First-principles data

Task: estimate the DFT-LDA result for Pd3In (Pm-3m) (+1.5% biaxial strain in the (111) plane).
Answer: volume 15.4 Å³ per atom

Task: estimate the hybrid DFT (HSE06) result for SrPb3O4 (I4mm).
Answer: lowest optical phonon at the zone centre (negative if imaginary) 55.82 cm⁻¹

Task: estimate the PET-OMat-S (machine-learned potential) result for LiLaTe2 (P-3m1).
Answer: formation energy -1.35 eV per atom

Q: What does WC give for CaBiAsO6 (P312) (+1% (11-20) biaxial strain)?
A: The theoretical smallest direct gap is 1.960 eV.

Q: What does DFT (r2SCAN) give for BeGeN2 (I-42d)?
A: The lattice constant a is 4.182 Å, the lattice constant c is 8.439 Å, the density is 4.934 g/cm³ and the mean distance to the nearest neighbour is 1.796 Å.

Q: What does vdW-DF2 give for YAl2Ge2 (P-3m1)?
A: The density of states within about 0.2 eV of the Fermi level is 0.328 states/eV per atom.

Task: estimate the SOGGA result for NbZr2Zn3 (P4/mmm).
Answer: formation energy -0.17 eV per atom

Q: What does hybrid DFT (HSE06) give for InScCu2O2Te2 (P4mm)?
A: The density of states within about 0.2 eV of the Fermi level is 0.203 states/eV per atom.

Q: What does DFT (PBEsol) give for Ru2IrNi2Al5 (P4mm) (+3% [100] uniaxial strain, lateral dimensions fixed)?
A: The resistivity at 300 K is 14.0 μΩ cm.

Q: What does DFT (r2SCAN) give for TaWMo2 (C2/m)?
A: The density of states within about 0.2 eV of the Fermi level is 0.379 states/eV per atom, the mean Fermi velocity is 7.805 10⁵ m/s, the Drude plasma energy (mean over directions) is 6.858 eV and the resistivity times mean free path, ρλ (mean over directions) is 9.902 10⁻¹⁶ Ω m².

Q: What does DFT (r2SCAN) give for Rb4HgSb2 (R-3m)?
A: The volume is 49.7 Å³ per atom.

Task: estimate the DFT-LDA result for Rb2Zn2OSe2 (C2/m) (-1% uniaxial strain along [100]).
Answer: volume 22.4 Å³ per atom

Task: estimate the DFT (r2SCAN) result for Be2Zn3CdSe2Te4 (C2) (+2% uniaxial strain along [100]).
Answer: energy relative to the unstrained cell 1.651 meV/atom and uniaxial stress, positive in tension 1.057 GPa

Task: estimate the hybrid DFT (HSE06) result for CdAu2Zn (P4/mmm).
Answer: theoretical band gap 0.00 eV

Q: What does DFT (r2SCAN) give for MoPdSe4 (P21/c)?
A: The density of states within about 0.4 eV of the Fermi level is 0.569 states/eV per atom, the shear modulus (Hill average) is 53.91 GPa, the Young's modulus (Hill average) is 138.4 GPa, the highest zone-centre vibration of the computed cell is 240.0 cm⁻¹, the Poisson's ratio (Hill average) is 0.284 and the longitudinal speed of sound in a polycrystal is 4.944 km/s.

Task: estimate the DFT (r2SCAN) result for CaHSCl (P63mc) (remark: without LO-TO splitting).
Answer: highest zone-center phonon frequency 2724 cm⁻¹

Task: estimate the MACE-MPA-0 (machine-learned potential) result for Zr2VZn (P4/mmm).
Answer: bulk modulus 86 GPa

Task: estimate the HISS+SOC result for Ge7Si (Cm) (+6.75% shear deformation between [100] and [010]).
Answer: theoretical band gap 0.65 eV

Task: estimate the mBEEF result for Mg2HgZnSe4 (Pmm2).
Answer: formation energy -0.93 eV per atom

Q: What does HISS give for Mg2HfTiO6 (R3) (-0.75% axial strain in the [0001] direction)?
A: The theoretical smallest direct gap is 6.356 eV.

Q: What does hybrid DFT (HSE06) give for RhPt3 (Pmmm) (remark: doubtful: it includes the strain energy of another functional's geometry)?
A: The formation energy is 0.00 eV per atom.

Task: estimate the SG4 result for Au2ZnGeS4 (I-42m).
Answer: formation energy -0.17 eV per atom

Task: estimate the GFN1-xTB (tight binding) result for Ga3AlN4 (I-42m) (-3% axial strain in the [001] direction) (remark: without LO-TO splitting).
Answer: highest zone-center phonon frequency 519 cm⁻¹

Q: What does DFT (r2SCAN) give for CaZn3SeTe3 (R3m) (-1.6% (0001) biaxial strain)?
A: The lowest optical phonon at the zone centre (negative if imaginary) is 18.79 cm⁻¹, the mean electronic relative permittivity is 6.535 and the long-wavelength refractive index (mean over directions) is 2.557.

Q: What does DFT-LDA give for tetragonal strontium tungstate?
A: The volume is 13.8 Å³ per atom.

Task: estimate the r2SCAN+rVV10 result for GaAl3N3Sb (P3m1).
Answer: volume 14.4 Å³ per atom

Q: What does rVV10 give for Sn2Sb2Te5 (P-3m1)?
A: The shear modulus (Hill average) is 22.79 GPa, the Young's modulus (Hill average) is 56.70 GPa, the elastic constant C11 is 72.58 GPa, the elastic constant C12 is 18.45 GPa and the elastic constant C13 is 26.14 GPa.

Task: estimate the PET-OMat-S (machine-learned potential) result for Ca4Cu4SbAs3 (I4mm) (remark: without LO-TO splitting).
Answer: highest zone-center phonon frequency 217 cm⁻¹

Q: What does PET-OMAD-S (machine-learned potential) give for TiRh3 (Pm-3m) (-3% axial strain in the [001] direction)?
A: The energy relative to the unstrained cell is 9.012 meV/atom and the uniaxial stress, positive in tension is -6.822 GPa.

Q: What does MN12-SX give for Sc2In2GaN5 (R-3m)?
A: The theoretical smallest direct gap is 2.384 eV.

Task: estimate the PET-OMat-S (machine-learned potential) result for Rb2TeBr4I2 (I4/m).
Answer: shear modulus (Hill average) 3.42 GPa, Young's modulus (Hill average) 8.74 GPa, elastic constant C11 10.95 GPa, elastic constant C12 2.74 GPa, elastic constant C13 4.90 GPa and elastic constant C33 13.05 GPa

Task: estimate the DFT (r2SCAN) result for SrAlF6 (Fm-3m) (+1.2% (001) biaxial strain) (remark: without LO-TO splitting).
Answer: highest zone-center phonon frequency 601 cm⁻¹